Calculated properties

- tetragonal strontium titanium oxide (space group No. 140), substitutional Ir on the Ti site, charge 0, spin 1/2, about C1 symmetry, nucleus: Sr with 12 O at 2.65 to 2.87 Å, 3.38 Å from the atom with the most spin: DD-PBE0 on HSE06 geometries (remark: some of the distortion may be the host's own; the isotropic part lacks core polarization) a_iso(⁸⁷Sr) -0.43 MHz, axial hyperfine constant b(⁸⁷Sr) (with A∥ = a + 2b) -0.15 MHz